DFT results

## 4H-carborundum, substitutional silver impurity at the silicon site, 4H polytype, charge -2, spin 1/2, on the hexagonal site of Si, about C1 symmetry, nucleus: C with 3 Si at 1.81 to 1.83 Å and 1 Ag at 2.14 Å, 3.44 Å from the atom with the most spin
PBEsol on HSE06 geometries results
carbon-13 contact hyperfine coupling: 18.7 MHz
dipolar ¹³C hyperfine coupling constant T (A∥ = a_iso + 2T): 20.2 MHz
∫(ρ↑ − ρ↓) dV over the atom's Voronoi cell: 0.210 electrons